Computed values

- WO2(C2H3O2)(OH)3²⁻ (aq), distorted octahedral, singlet, ligand bound by 1 carboxyl O; ligand, in any protonation state: acetate: ωB97M-V/SMD//B3LYP-D4 with no outer waters HOMO eigenvalue -9.807 eV, LUMO energy level (E_LUMO, potentially a diffuse state) 1.018 eV, continuum solvation free energy ΔG_solv -868.0 kJ/mol, molecular dipole moment referenced to the center of mass 7.16 D
- aqueous-phase [TeOF5]−, S = 0 state in an octahedral environment: ωB97M-V/SMD//B3LYP-D4 with no outer waters HOMO eigenvalue -11.530 eV, LUMO energy level (E_LUMO, potentially a diffuse state) -1.221 eV, continuum solvation free energy ΔG_solv -202.2 kJ/mol, molecular dipole moment referenced to the center of mass 1.77 D